{"formula": "gas-phase reaction Y(MeCp)3 → Y(MeCp)2 + MeCp", "xc": "PBE0-D3(BJ)", "remark": "not checked against measurements", "bond dissociation enthalpy, ΔH_298 [kJ/mol]": 375.5, "entropy of reaction, ΔS_rxn (T = 298 K, P = 1 bar) [J/(mol K)]": 212}
{"formula": "gas-phase reaction Ti(OH)(OMe)3 → Ti(OMe)3 + OH", "xc": "PBE0-D3(BJ)", "remark": "not checked against measurements", "bond dissociation enthalpy, ΔH_298 [kJ/mol]": 424.8, "entropy of reaction, ΔS_rxn (T = 298 K, P = 1 bar) [J/(mol K)]": 175}